The band of the bend of OH bonded to Sn (the lower in wavenumber of 2 such; 2 modes per cell) at the reacting site before the step Sn-O-H* + HfCl4 → Sn-O-HfCl3* + HCl (earlier: SnCl4 binds at O-H and loses Cl as HCl, then H2O replaces the grafted group's Cl with OH, releasing HCl (three times)) on Q³ α-cristobalite SiO₂(101) surface (4.9 SiOH nm⁻²) (1.6 nm² per periodic cell) was studied in DFT-PBEsol (remark: not checked against measurements; rough, from few k-points), where its IIR per cell (in-plane, x + y) equals 95 km/mol.